{"compound": "Cu3TiZr2", "space_group": "P4/mmm, No. 123", "method": "LDA", "mean density of states in a window of roughly ±0.2 eV centred on E_F [states/eV per atom]": 1.397, "largest local spin magnetic moment μ_spin [Bohr magnetons]": 0.002}
{"compound": "AgBaZn6", "space_group": "P4/mmm, No. 123", "method": "PBEsol+D3", "mean density of states in a window of roughly ±0.2 eV centred on E_F [states/eV per atom]": 0.499}
{"compound": "IrNiPd2Si4", "space_group": "Pm, No. 6", "method": "PBEsol", "mean density of states in a window of roughly ±0.2 eV centred on E_F [states/eV per atom]": 0.242}
{"compound": "TaMo2", "space_group": "Fd-3m", "method": "r2SCAN+rVV10", "mean density of states in a window of roughly ±0.2 eV centred on E_F [states/eV per atom]": 0.937}